Computed values

* CoFe (space group P4mm): DFT (r2SCAN) reflectance (λ = 450 nm) 50 %, reflectance (λ = 550 nm) 50 %, reflectance (λ = 633 nm) 54 %, reflectance (λ = 650 nm) 55 %
* Tl4MnCl6 (space group P4/mnc): r2SCAN+U+rVV10 mean energy of the filled chlorine 3p states measured from the valence band edge -2.10 eV
* GaRhMg₃ (space group Cmcm): DFT (r2SCAN) absorption cross section per particle volume (C_abs/V) for a small sphere immersed in water, 400 to 700 nm 16 μm²/μm³, absorption cross section per particle volume (C_abs/V) for a small sphere immersed in water, 700 to 1350 nm 5.1 μm²/μm³
* AgCe₃Cs₄S₈ (space group R3̄m): r2SCAN+rVV10 mean Bader charge on cesium atoms 0.79 e, mean Bader charge on silver atoms 0.50 e, mean Bader charge on cerium atoms 1.96 e, mean Bader charge on sulfur atoms -1.19 e
* AgAu7Sn2Sb2 (space group I4/mmm): DFT (r2SCAN) shortest Au–Sn distance 2.67 Å, shortest Au–Sb distance 2.71 Å, shortest Ag–Au distance 2.89 Å
* C₁₂H₈CuN₂O₄ (space group Cc): r2SCAN+rVV10 hole effective mass along [100] 20 m_e
* IrCoY₂B₂N₂ (space group P4̄m2): DFT (r2SCAN) DOS at the Fermi level 0.19 per eV per atom
* Cu₆KCl₁₂ (space group R3̄): r2SCAN+U+rVV10 local magnetic moment on Cu 0.50 μB
* KCr2F12 (space group P-1): hybrid DFT (HSE06) calculated single-spin-channel band gap 4.08 eV
* C₂H₇CeO₈S (space group P1̄): r2SCAN+rVV10 24 component of the elastic stiffness tensor in Voigt notation 1.0 GPa, 25 component of the elastic stiffness tensor in Voigt notation 6.5 GPa, 26 component of the elastic stiffness tensor in Voigt notation -1.3 GPa, 34 component of the elastic stiffness tensor in Voigt notation 0.4 GPa, 35 component of the elastic stiffness tensor in Voigt notation 0.0 GPa, 36 component of the elastic stiffness tensor in Voigt notation 1.8 GPa
* BiZr (space group Cmcm): DFT (r2SCAN) ε1 at 633 nm 7.3, imaginary permittivity ε″ at 633 nm 22
* ZnMgCaF₆ (space group P3̄1c): DFT (r2SCAN) pressure derivative of the band gap 35.3 meV/GPa, calculated volumetric deformation potential of the energy gap -2.86 eV, calculated hydrostatic deformation potential of the lowest direct gap (dE/d ln V) -2.86 eV, bulk modulus of elasticity 81.2 GPa